Calculations on P on Si's site next to a vacancy of O in alpha-quartz SiO2 (P3221) (net spin 0 μB at charge +1 and 1 μB at charge 0, in a metastable form at charge 0) with HSE06 (remark: such energies were too low in their lab check) yield a vertical absorption energy for exciting an electron from the defect at charge 0 to the conduction band of 4.40 eV and a vertical photoluminescence energy for hole capture at charge 0 of 3.43 eV. Calculations on the gas-phase ion-pair formation e⁻ + SnMe(CF3) → Sn(CF3)⁺ + CH3⁻ + e⁻ with CCSD(T)//ωB97X-D3(BJ) (remark: not checked against measurements) yield a thermochemical threshold at 0 K of 10.10 eV. Experiment gives Mo (Im-3m) at ambient pressure a = 3.147 Å (powder, 298 K, X-ray diffraction). Calculations on Mo (Im-3m) (at a constant hydrostatic pressure of 8 GPa) with r²SCAN yield a cell length a of 3.122 Å. Calculations on an isolated pair of neutral Si and Nb atoms (lowest electronic state found, relative to the separate atoms) with scalar-relativistic Hartree-Fock (remark: not checked against measurements) yield an interaction energy at a separation of 0.2 Å of 10572.6 eV, an interaction energy at a separation of 0.25 Å of 6484.3 eV, an interaction energy at a separation of 0.3 Å of 4231.1 eV, an interaction energy at a separation of 0.35 Å of 2922.0 eV, an interaction energy at a separation of 0.4 Å of 2109.9 eV and an interaction energy at a separation of 0.45 Å of 1544.1 eV. Calculations on an In atom (bonded to 6 O; 3.88 Å from the defect) at interstitial H (charge +1; as a hydroxyl; nearest metals Ga at 2.5 Å, In at 2.7 Å, In at 2.8 Å, Ga at 3.1 Å and In at 3.1 Å) in non-crystalline InGaZnO4 with HSE06 on r2SCAN geometries (remark: such values missed their lab check, which had only other elements; a learned potential made the glass; the sign means little, as η is near 1) yield a ¹¹⁵In NQCC (C_Q) of 124 MHz. With HSE06 ΔSCF on r2SCAN geometries, we obtain for a Zn atom (neighbours O at 2.04, 2.04, 2.07 and 2.08 Å; H at 1.68 Å; nearest metal Zn at 2.72 Å; 1.68 Å from the defect) at interstitial H (charge -1; as H on metal; nearest metals Zn at 1.7 Å, Zn at 1.7 Å, Zn at 2.6 Å, In at 3.0 Å and Zn at 3.1 Å) in amorphous In-Zn oxide (In:Zn = 1:3) (remark: not checked against measurements; a learned potential made the glass; usually not the lowest form at this charge; includes a lasting rearrangement of the glass; without the cell's charged background, about 0.2 eV higher per unit of positive charge) a Zn 2p XPS binding energy shift vs. the mean over Zn atoms in the defect-free film of -0.30 eV. With r2SCAN-D4/SMD//B3LYP-D4, we obtain for the Ge-Ge bond-breaking attack of OH⁻(aq) on the Ge(GeH3)3-GeH3 cluster model of germanium (3 extra explicit H2O, [etchant] = 1 M, direct route, no adduct) (remark: this method missed its lab check; ωB97M-V's barriers for Ge and SiGe are far above those from measured etch rates) a free energy of activation ΔG_act (25 °C, max. rise from reactants or any prior minimum) of 105.0 kJ/mol and a log₁₀(k_TST/s⁻¹) per bond (25 °C, [etchant] = 1 M) of -5.6. With r2SCAN+rVV10, we obtain for a freestanding (101)-oriented ZrO2 thin film 8 cation layers thick, cut from the ferroelectric orthorhombic Pca2_1 phase (polar axis c, with 1 × (O²⁻ added on the positive face and O²⁻ taken off on the negative face) per 37 Å² cell) (remark: not checked against measurements) a ⟨d_bond⟩ in cation layer 7 from the P+ face of 2.129 Å and a ⟨d_bond⟩ in cation layer 8 from the P+ face of 2.041 Å. With r2SCAN+rVV10//rev-vdW-DF2, we obtain for the elementary step Al(CH3)F2* → AlF2* + CH3* on IrAl(110) with mixed Al/Ir termination (remark: this method puts whole depositions too far uphill) a ΔE_rxn (species adsorbed separately) of -0.12 eV. With transition-state theory on rev-vdW-DF2//r2SCAN+rVV10, we obtain for the reaction H* + H* → H2(g) (recombinative desorption) at the two atoms of one dimer (Si-H and Si-H) on otherwise clean Si(001)-2×1, with one Ge atom just under the site (2.36 nm² cell) (remark: r2SCAN+rVV10 missed its lab check on barriers) a base-10 logarithm of the barrier-crossing rate constant in s⁻¹ at 400 °C of -3.3, a base-10 logarithm of the barrier-crossing rate constant in s⁻¹ at 600 °C of 0.5, a base-10 logarithm of the barrier-crossing rate constant in s⁻¹ at 800 °C of 3.0 and a base-10 logarithm of the barrier-crossing rate constant in s⁻¹ at 1000 °C of 4.7. Calculations on niobium at the carbon position in 3C-SiC (net charge +3, off-centre Nb in the optimised geometry, akin to an interstitial with an adjacent vacancy) with PBEsol yield a length of each of the 3 shortest Nb–C contacts, counting neighbors of Nb and of its unrelaxed position of 2.12 Å, a k_stretch(Nb–C) for the 3 nearest C neighbouring Nb or its starting site of 10.9 eV/Å², a length of each of the 3 shortest Nb–Si contacts, counting neighbors of Nb and of its unrelaxed position of 2.33 Å, a k_stretch(Nb–Si) for the 3 nearest Si neighbouring Nb or its starting site of 17.0 eV/Å², a niobium–silicon separation for the 4th closest Si in the combined coordination environment of Nb and its unrelaxed site of 3.12 Å and a radial force constant for the 4th shortest Nb–Si contact (counting Si atoms neighbouring Nb or its unrelaxed site) of 0.0 eV/Å². Calculations on the reaction WO3⁺(g) → WO2⁺(g) + O(g) with ωB97M-V//ωB97X-D3(BJ) (remark: not checked against measurements) yield a dissociation energy at 0 K of 3.80 eV.